DFT results

Task: estimate the HSE12s result for the (11-20) surface plane of Y2RhZn6 intermetallic (space group P-3m1) (5.6 Å thick film).
Answer: work function 4.0 eV

Q: What does DFT-PBEsol give for the (100) surface plane of Ca2PSb2Sc2 (space group I4/mmm) (9.7 Å thick film)?
A: The work function is 3.2 eV.

Q: What does DFT-r2SCAN give for the (001) surface plane of CoCu3Sn6 intermetallic (space group P21/c) (4.6 Å thick film)?
A: The work function is 4.4 eV.

Task: estimate the DFT-r2SCAN result for a (110) thin film of Fe2CuAl3 intermetallic (thickness ≈ 8 Å, Au substituted for the outermost Cu).
Answer: work function 4.8 eV